DFT results

formula; case; theory; remark; free energy of activation ΔG_act (80 °C, max. rise from reactants or any prior minimum) [kJ/mol]; log₁₀(k_TST/s⁻¹) per bond (80 °C, [etchant] = 1 M); free energy of activation ΔG_act (160 °C, max. rise from reactants or any prior minimum) [kJ/mol]; log₁₀(k_TST/s⁻¹) per bond (160 °C, [etchant] = 1 M)
reaction of SiF3-OH with the H2PO4⁻ ion in water that breaks the Si-O bond; 3 additional explicit H₂O, etchant at 1 mol L⁻¹, associative reaction path; ωB97M-V/SMD//B3LYP-D4; "this method missed its lab check; the change with temperature is unreliable"; 42.9; 6.5; 46.8; 7.3